Calculated properties

RPBE on rescaled r2SCAN geometries run on copper dialuminide (I4/mcm), self-supporting film (orientation (110), thickness 3.11 nm), atomic layers: 29, termination: Al on both faces, as-cut spacing to next Al layer: 1.35 Å, adsorbate: ordered N on top face, coverage: 4.9 atoms/nm² (remark: not checked against measurements) finished: adsorption energy per N atom (against ½ N2, negative if bound, without zero-point energy) = -0.52 eV